the electron-impact fragmentation of MoOCl2 gas into the cation MoOCl⁺ and the atomic anion Cl⁻ was studied in B2GP-PLYP-D3(BJ)//ωB97X-D3(BJ) (remark: not checked against measurements), where its thermochemical threshold at 0 K equals 9.14 eV.

the aqueous cleavage of the Si-N bond of Si(OPO(OH)2)(OH)2-NHSiH3 (a cluster model of nitride in phosphoric acid) by water (helped by H3PO4) (3 added explicit waters, c(etchant) = 1 mol/L, along the associative path) was studied in PBE0-D3(BJ)/SMD//B3LYP-D4 (remark: this method missed its lab check; ωB97M-V's Si-N barriers are far below those from measured etch rates), where its overall free-energy barrier ΔG‡ (25 °C, largest climb from the reactants or any earlier minimum) equals 26.4 kJ/mol and its base-10 logarithm of the per-bond Eyring rate in s⁻¹ at 25 °C and an etchant concentration of 1 mol L⁻¹ equals 8.2.

Within scalar-relativistic Hartree-Fock, the isolated neutral Br–Lu diatomic system (different orbitals for different spins, lowest state found) (remark: unlike r2SCAN's) is found to have a 2M_S at R = 1 Å of 4 and a 2M_S at R = 1.1 Å of 4.

Within PBEsol, the band of the rock of SiH2 bonded to Cl and Si (mixed with the motion of the slab's own bonds; one mode per cell) at the reacting site after the step SiH2Cl2(g) → SiH2Cl* + Cl* (at an adatom and the nearest rest atom (bare Si and bare Si)) on clean Si(111)-2×2 with adatoms (1.5 nm² cell) (remark: not checked against measurements; the product may have lower forms) is found to have an integrated IR absorption intensity per cell, polarised along the surface normal of 0.0 km/mol.

A Ga atom (bonded to 5 O; 3.79 Å from the defect) at an O vacancy (charge 0; the missing O was bonded to 3 Ga; nearest metals Ga at 1.6 Å, Ga at 1.6 Å, Ga at 2.4 Å, Ga at 3.2 Å and Zn at 3.4 Å) in amorphous In-Ga-Zn oxide (In:Ga:Zn = 1:2:1) was studied in LAK on r2SCAN geometries (remark: such values missed their lab check; a learned potential made the glass), where its C_Q(⁷¹Ga) equals 10.1 MHz.

The Ti_Hf–N_i pair in m-HfO2 (charge +1, C1 symmetry, atom: the defect's N, with 2 O, 1 Ti and 2 Hf as neighbours) was studied in r2SCAN, where its largest principal self-force constant with all other atoms frozen equals 27.1 eV/Å², its on-site force constant along the intermediate principal axis (all other atoms fixed) equals 17.9 eV/Å² and its minimum principal value of the onsite force-constant tensor Φii (all other atoms clamped) equals 13.6 eV/Å².

rutile TiO2 with 1 Al for Ti and 1 interstitial H in 8 formula units (lowest arrangement found, stress-free, space group P1, the ideal rutile cell's axes a ≤ b) was studied in LDA (remark: not checked against measurements), where its lattice constant a equals 4.464 Å, its b-axis lattice constant equals 4.615 Å, its unit-cell edge length c equals 2.913 Å, its volume per f.u. equals 30.01 Å3 and its max. cell-angle deviation from 90° equals 0.7 degrees.

gaseous Al(MeCp)Me (name: methyl(methylcyclopentadienyl)aluminium) was studied in ωB97M-V//ωB97X-D3(BJ), where its ΔE_relax (cation, neutral geometry → cation geometry) equals -1.15 eV and its energy of the relaxed, rearranged anion relative to the anion at the neutral geometry equals -0.71 eV.

Si on Ga's site next to a vacancy of Zn in InGaZnO4 (P2/m) (Ga and Zn ordered in rows, charge -1, atom: Si with 4 O at 1.62 to 1.68 Å, part of the defect) was studied in HSE06 ΔSCF on r2SCAN geometries (remark: such values missed their lab check; the frozen core may make Si's shifts 10 to 20% too large), where its Si 2p binding energy minus that of silicon substituting for gallium in charge state +1 equals -0.82 eV.

the gas-phase electron-impact dissociative ionization CFCl2 + e⁻ → Cl⁺ + CFCl + 2e⁻ was studied in r2SCAN-D4//ωB97X-D3(BJ) (remark: not checked against measurements), where its thermochemical threshold at 0 K equals 15.85 eV.

Within r2SCAN+rVV10, a free-standing ZrO2 slab (parent phase: monoclinic P21/c, orientation: (111), cation layers: 5) (with 4 adsorbed HF per face in a 49 Å² surface unit cell) (remark: not checked against measurements) is found to have a specific surface energy (mean of both faces, relative to the crystal and free HF at 0 K) of -0.84 J/m^2, an energy with respect to the bulk monoclinic (P21/c) phase and isolated HF at 0 K of -259.3 meV per cation and an adsorption energy per HF relative to the bare film (negative if favorable) of -1.854 eV.

Within rev-vdW-DF2, the reaction Rh(EtCp)(cod)* → Rh(cyclo[CCH2CH2CHCHCH2CH2CH])(EtCp)* + H* on Rh(211) (cod: 1,5-cyclooctadiene) is found to have a length of the breaking C-H bond in the transition state of 1.57 Å, an abs(ν_imag) at the TS, rigid slab of 742 1/cm, a q_ads(TS), net Bader charge of -0.18 e and a zero-point energy contribution to the forward activation barrier of -0.12 eV.